With DFT (PBEsol), we obtain for SnPtS4 (space group P2/c) a ΔE$_f$ of -0.5 eV per atom.